Computed values

1. TiMo5Al2C4 [P3m1]: PBEsol DOS near E_F (about ±0.4 eV) 0.641 states/eV per atom, modulus of rigidity (Hill average) 117.6 GPa, Young's modulus E in the Hill approximation 299.9 GPa, second-order elastic constant C11 366.4 GPa, second-order elastic constant C12 151.3 GPa, second-order elastic constant C13 150.1 GPa
2. ScAgIn [Amm2]: optB86b-vdW DOS near E_F (about ±0.4 eV) 0.729 states/eV per atom
3. Ru2ZrN3 [P4/mmm, No. 123]: HSE06 DOS near E_F (about ±0.4 eV) 0.283 states/eV per atom, spin polarisation near the Fermi level -43.16 %, maximum local spin moment 1.202 μB
4. Ni8MoCr [P4/m, No. 83]: r2SCAN DOS near E_F (about ±0.4 eV) 1.167 states/eV per atom, highest zone-center phonon frequency of the computed cell 280.2 1/cm, ΔE_mix vs. I4/m MoNi4 and I4/m CrNi4 5.156 meV per atom
5. AlGa2Sb3 [F222, No. 22]: optB88-vdW DOS near E_F (about ±0.4 eV) 0.407 states/eV per atom
6. SrCaLa2Pd4As4 [C2/m]: AM05 DOS near E_F (about ±0.4 eV) 0.379 states/eV per atom
7. NiRu3Cu8 [P-3m1], on the lattice of Co3NiCu8: LDA DOS near E_F (about ±0.4 eV) 0.668 states/eV per atom
8. Ta2PdRh3Al2 [I4mm]: PBEsol DOS near E_F (about ±0.4 eV) 0.415 states/eV per atom, modulus of rigidity (Hill average) 119.5 GPa, Young's modulus E in the Hill approximation 305.2 GPa, highest zone-center phonon frequency of the computed cell 361.1 1/cm, ΔE_mix vs. P4/mmm TaRh2Al and P4/mmm TaPd2Al -11.73 meV per atom, Poisson's ratio ν_H in the Hill approximation 0.278
9. AlW [Pm-3m, No. 221]: AM05 DOS near E_F (about ±0.4 eV) 1.094 states/eV per atom, direction-averaged Drude plasma frequency 7.708 eV, ⟨ρλ⟩ (orientational average) 5.028 10⁻¹⁶ Ω m², relative total energy (P4/nmm phase taken as zero) 457.9 meV per atom
10. Ni4RhNb [F-43m, No. 216]: LDA DOS near E_F (about ±0.4 eV) 1.144 states/eV per atom
11. In2CuGa3O6 [C2/m], -3% biaxial strain in the (001) plane: r2SCAN DOS near E_F (about ±0.4 eV) 0.207 states/eV per atom, ΔE vs. the undeformed cell 23.79 meV per atom, average in-plane stress (tensile positive) -11.11 GPa
12. SbRuO3 [R3c, No. 161]: vdW-DF-cx DOS near E_F (about ±0.4 eV) 0.471 states/eV per atom, highest zone-center phonon frequency of the computed cell 584.2 1/cm
13. Os2AlInO8 [P-1]: LDA DOS near E_F (about ±0.4 eV) 0.538 states/eV per atom, spin polarisation near the Fermi level -2.27 %, maximum local spin moment 0.267 μB
14. Pb2MgAs2 [C2/m, No. 12]: HSE12s DOS near E_F (about ±0.4 eV) 0.173 states/eV per atom
15. Co3Ru2 [C2/m, No. 12]: LDA (VWN) DOS near E_F (about ±0.4 eV) 1.325 states/eV per atom, spin polarisation near the Fermi level -26.55 %, maximum local spin moment 1.653 μB
16. C14 Be2W [P63/mmc]: optPBE-vdW DOS near E_F (about ±0.4 eV) 0.246 states/eV per atom
17. PtNiMo2Ti8 [I4/mmm, No. 139]: r2SCAN DOS near E_F (about ±0.4 eV) 1.258 states/eV per atom
18. AlWBa2O6 [Fm-3m, No. 225]: SG4 DOS near E_F (about ±0.4 eV) 0.437 states/eV per atom
19. Ir3Te8 [R-3, No. 148]: optB88-vdW DOS near E_F (about ±0.4 eV) 0.360 states/eV per atom
20. MoHfGe [Pnma, No. 62], biaxial ε_∥ = +0.5%, (010) plane: r2SCAN DOS near E_F (about ±0.4 eV) 0.422 states/eV per atom, ΔE vs. the undeformed cell 0.722 meV per atom, average in-plane stress (tensile positive) 1.341 GPa
21. Sn4S6TeSe [Pm]: SCAN+rVV10 DOS near E_F (about ±0.4 eV) 0.096 states/eV per atom
22. antiperovskite Sc3CSn: r2SCAN DOS near E_F (about ±0.4 eV) 0.449 states/eV per atom, modulus of rigidity (Hill average) 87.63 GPa, Young's modulus E in the Hill approximation 206.7 GPa, second-order elastic constant C11 235.2 GPa, second-order elastic constant C12 43.49 GPa, second-order elastic constant C44 82.53 GPa
23. Sr4ZnCd [Cmmm]: vdW-DF-C09 DOS near E_F (about ±0.4 eV) 0.735 states/eV per atom
24. ordered Fe3Al0.5Ga0.5Si2 [I4/mmm, No. 139]: HSEsol DOS near E_F (about ±0.4 eV) 0.185 states/eV per atom
25. WZr4HfN6 [P3m1, No. 156]: LDA DOS near E_F (about ±0.4 eV) 0.347 states/eV per atom
26. ordered PtGe0.5Si0.5 [Pmn21, No. 31], using the Ni2GeSi cell parameters: PBEsol DOS near E_F (about ±0.4 eV) 0.205 states/eV per atom
27. Pt2Zn5Au [I4/mmm]: PBEsol DOS near E_F (about ±0.4 eV) 0.273 states/eV per atom, modulus of rigidity (Hill average) 39.72 GPa, Young's modulus E in the Hill approximation 109.3 GPa, highest zone-center phonon frequency of the computed cell 195.0 1/cm, ΔE_mix vs. P4/mmm PtAu3 and P4/mmm PtZn3 -140.6 meV per atom, Poisson's ratio ν_H in the Hill approximation 0.376
28. 4H(a)-tantalum(IV) selenide, biaxial ε_∥ = -3%, (0001) plane: HSE06+D3(BJ) DOS near E_F (about ±0.4 eV) 0.529 states/eV per atom, ΔE vs. the undeformed cell 28.39 meV per atom, average in-plane stress (tensile positive) -7.371 GPa
29. PbSn5Te6 [P-31m, No. 162]: LAK DOS near E_F (about ±0.4 eV) 0.156 states/eV per atom, ΔE_mix vs. P63/mmc PbTe and P63/mmc SnTe 1.856 meV per atom
30. Pd2RuFeTi8 [I4/mmm, No. 139]: AM05 DOS near E_F (about ±0.4 eV) 0.895 states/eV per atom
31. NbHfZr2Se8 [C2/m, No. 12], biaxial ε_∥ = +2%, (100) plane: r2SCAN+rVV10 DOS near E_F (about ±0.4 eV) 0.352 states/eV per atom, ΔE vs. the undeformed cell 5.169 meV per atom, average in-plane stress (tensile positive) 1.613 GPa
32. cobalt digermanide (CoGe2) [Cmce, No. 64], under +3.6% shear between [001] and [100]: PBEsol DOS near E_F (about ±0.4 eV) 0.449 states/eV per atom, ΔE vs. the undeformed cell 4.033 meV per atom, shear stress 2.570 GPa